Simulation summary

GFN1-xTB (tight binding) predicts that ordered Sn0.125Si0.875 (space group Pm, monoclinic) (+0.75% (100) biaxial strain) has a cell volume per atom of 23.2 Å^3/atom.